Computed values

- a-InGaZnO4 at a low density of 4.75 g/cm³, O atom (neighbours Ga at 1.83 Å (which has 3 O), Zn at 1.99 Å (3 O), In at 2.13 Å (5 O); 2.75 Å from the defect) at an O vacancy holding one H (charge -1; as H on metal; the missing O was bonded to 1 In, 2 Ga and 1 Zn; nearest metals Ga at 1.9 Å, Ga at 2.2 Å, In at 2.3 Å, Ga at 2.9 Å and Zn at 3.0 Å): LAK on r2SCAN geometries (remark: such values missed their lab check; a learned potential made the glass; metals trap two of the electrons, and in HSE06 such forms are almost never as stable as charge +1) quadrupole coupling C_Q of ¹⁷O 4.21 MHz, field-gradient asymmetry η 0.18